Calculated properties

According to r2SCAN, the Mo-doped (202̄1)[12̄10] symmetric tilt GB in hcp Ru (1 solute atom per 0.72 nm²) (remark: not checked against measurements; the host has moments that may be an artifact) has a free surface segregation energy E_seg (bulk Ru substitutional reference, as-cleaved solute site, exothermic negative) of -0.07 eV.